Crystal & System & Functional & r(Cl-Zr) [angstrom] & Bond length between adsorbate Cl and surface Ti [angstrom] & Height along the surface normal, measured from the adsorbate-free slab's topmost heavy atom [angstrom] \\
\hline
bare anatase-phase TiO$_2$ (101) substrate & Cl atom (bonded to Zr, and to Ti of the surface; one of 3 alike) of intact adsorbed ZrCl4, adsorbed at an areal density of 0.86/nm² & r2SCAN+rVV10 & 2.58 & 2.48 & 1.6 \\